[DFT-r2SCAN] NaBC4O8 (Cmcm), (001) surface, ending in O over O and C, from the bulk band edges: conduction band minimum below the vacuum level = 4.06 eV
[DFT-HSE06] ordered chalcopyrite zinc tin phosphide, gadolinium at the zinc position (GdZn) (remark: 4f levels left out): (+/0) thermodynamic transition level above the valence band edge = 1.66 eV, (+/0) thermodynamic transition level below the conduction band edge = 0.01 eV
[DFT-HSE06] HfZrO4 (Pc), W on Hf's site next to a vacancy of Hf, an ordered alloy (remark: W_Hf–v_Hf can rearrange into a lower defect; a level of W_Hf–v_Hf may be missing): metastable (0/−) thermodynamic transition level above the valence band edge = 1.81 eV, metastable (0/−) thermodynamic transition level below the conduction band edge = 3.77 eV, metastable (−/2−) thermodynamic transition level above the valence band edge = 1.45 eV, metastable (−/2−) thermodynamic transition level below the conduction band edge = 4.14 eV
[r2SCAN+rVV10] RbOsH2Br8 (P-1): atomic volume = 27.2 Å³/atom
[r2SCAN with HSE06 band edges] Li4GeO4 (Cmcm), interstitial Li: number of unpaired electrons per defect of charge +1 = 0.00, number of unpaired electrons per defect of charge 0 = 1
[r2SCAN with HSE06 band edges] B-type yttrium oxide, magnesium at the yttrium position (MgY), site 4i at 0.47 0 0.19, in the growth that favours it most: formation energy at the VBM for charge state +1 = 1.78 eV, formation energy at the VBM for charge state 0 = 1.83 eV, formation energy at the VBM for charge state -1 = 2.85 eV
[DFT-r2SCAN] KBiO₂(010) slab (C2/c, #15), K-terminated, with Bi beneath, from the bulk band edges: conduction band minimum below the vacuum level = 1.79 eV
[DFT-r2SCAN] Mg4IrPdSi2 (P-6m2), (10-10) surface, ending in Mg2Pd over Mg2Ir: workfunction = 3.64 eV
[r2SCAN+U] MnNbF₆ (Fm3̄m, #225), neutral fluorine vacancy (VF), F-rich: total moment difference (final − initial) = 1 Bohr magnetons
[r2SCAN with HSE06 band edges] Na₂UO₂(P₂O₇) (Pna2₁, #33), oxygen vacancy (VO), site 4a at 0.22 0.53 0.25 (remark: further charges may be stable): (2+/+) thermodynamic transition level above the valence band edge = 1.10 eV, (2+/+) thermodynamic transition level below the conduction band edge = 3.21 eV, (+/0) thermodynamic transition level above the valence band edge = 2.94 eV, (+/0) thermodynamic transition level below the conduction band edge = 1.36 eV
[DFT-r2SCAN] Pd5InAs (P4/mmm), neutral Pd vacancy, site 4i at 0 0.5 0.29, Pd-rich: E_f = 1.25 eV
[DFT-r2SCAN] Sr2ScCrAsO3 (P4/nmm), (001) surface, ending in O over Sr: workfunction = 2.81 eV
[r2SCAN with HSE06 band edges] strontium titanate (P4mm, #99), titanium vacancy (VTi) (remark: further charges may be stable; By its imaginary polar vibration the perfect crystal would distort at 0 K, and these numbers are for the undistorted form): number of unpaired electrons per defect of charge +2 = 0.00, number of unpaired electrons per defect of charge +1 = 1, number of unpaired electrons per defect of charge -4 = 0.00
[DFT-HSE06] 3R-LaCuO₂, cobalt at the copper position (CoCu): (+/0) thermodynamic transition level above the valence band edge = 1.21 eV, (+/0) thermodynamic transition level below the conduction band edge = 2.65 eV, (0/2−) thermodynamic transition level above the valence band edge = 3.78 eV, (0/2−) thermodynamic transition level below the conduction band edge = 0.09 eV
[DFT-r2SCAN] MgH₂Se₂O₈(011) slab (P2₁/c, #14), terminated by O (out of HO), with half a plane of O, Se, H, H (out of HO) and 2 O beneath: filled surface-state position with respect to the VB maximum = 0.51 eV, mean of the two principal surface stresses (tension positive) = 0.4 N/m
[r2SCAN+rVV10] SrAg₂SiSe₄(001) slab (I222, #23), Ag-terminated, with 2 Se beneath: surface energy σ = 0.50 J/m^2
[DFT-r2SCAN] Ba7Ge6 (Pnma), (001) surface, ending in 2 Ba (out of 6 Ba) over 4 Ba (out of 6 Ba), Ge, Ge and BaGe4: workfunction = 2.46 eV
[DFT-HSE06] silica(110) slab (I4̄2d, #122), O-terminated, with Si beneath, from the bulk band edges: conduction band minimum below the vacuum level = 3.45 eV [expt.: SiO2 (amorphous): electron affinity = 0.9 eV (300 K, approximate)]
[DFT-r2SCAN] double perovskite Ca₂ScSbO₆(101̄) slab, O-terminated, with O and O beneath, from the bulk band edges: IP = 6.69 eV
[DFT-r2SCAN] MgTaIr₂(001) slab (I4/mmm, #139), terminated by half a plane of MgTa, with 2 Ir beneath: mean of the two principal surface stresses (tension positive) = 0.3 N/m
[r2SCAN+rVV10] MoO2(NO3)2 (P21/c), (001) surface, ending in O over N: calculated energy gap at the surface = 3.20 eV
[r2SCAN+rVV10] BaCaZnP₂(100) slab (Cmc2₁, #36), BaCaZnP₂-terminated, with BaCaZnP₂ beneath: calculated energy gap at the surface = 0.85 eV
[DFT-r2SCAN] calcium selenate(100) slab (Cmce, #64), O-terminated, with CaSeO₂ beneath: surface energy σ = 0.39 J/m^2
[r2SCAN with HSE06 band edges] AgAsTeO₆ (P3̄1c, #163), arsenic-on-tellurium antisite defect (AsTe) (remark: further charges may be stable): (0/−) thermodynamic transition level above the valence band edge = 0.67 eV, (0/−) thermodynamic transition level below the conduction band edge = 1.44 eV
[DFT-HSE06] baddeleyite-type hafnium oxide, defect pair of an interstitial copper atom and nitrogen at the oxygen position (Cuᵢ–N_O) (remark: another spin is within 0.1 eV): net spin moment at charge +4 = 0 Bohr magnetons
[DFT-HSE06] BaSiN₂ (Cmce, #64), iron at the silicon position (FeSi): (2+/+) thermodynamic transition level above the valence band edge = 0.03 eV, (2+/+) thermodynamic transition level below the conduction band edge = 4.09 eV, (+/0) thermodynamic transition level above the valence band edge = 0.51 eV, (+/0) thermodynamic transition level below the conduction band edge = 3.61 eV, (0/−) thermodynamic transition level above the valence band edge = 1.02 eV, (0/−) thermodynamic transition level below the conduction band edge = 3.10 eV
[DFT-r2SCAN] CaNbF₆(111̄) slab (C2/m, #12), F-terminated, with CaNbF₄ beneath: filled surface-state position with respect to the VB maximum = 0.37 eV, mean of the two principal surface stresses (tension positive) = 0.2 N/m
[DFT-HSE06] SrCu₂GeSe₄ (Ama2, #40), magnesium at the copper position (MgCu) (remark: further charges may be stable): (+/−) thermodynamic transition level above the valence band edge = 1.59 eV, (+/−) thermodynamic transition level below the conduction band edge = 0.11 eV
[r2SCAN+U] Sr2CoWO6 (P21/c), (001) surface, ending in half a plane of Sr over O, from the bulk band edges: conduction band minimum below the vacuum level = 0.92 eV
[DFT-HSE06] zinc-blende cadmium telluride, defect pair of indium at the cadmium position and silver at the cadmium position (InCd–AgCd): association energy ((Ag_Cd-In_Cd)⁰ formed from Ag_Cd⁻ + In_Cd⁺, energy released on pairing) = 0.32 eV
[r2SCAN+rVV10] antiperovskite La₃InO(110) slab (Pm3̄m, #221), LaInO-terminated, with 2 La beneath and, on the other side, terminated by 2 La, with LaInO beneath: γ_avg = 1.29 J/m^2, mean tensile surface stress τ (in-plane average) = 1.2 N/m
[DD-RSH-CAM] Mg₃CdTe₄ (P4̄m2, #115), cadmium-on-tellurium antisite defect (CdTe): (−/2−) thermodynamic transition level above the valence band edge = 3.28 eV, (−/2−) thermodynamic transition level below the conduction band edge = 0.12 eV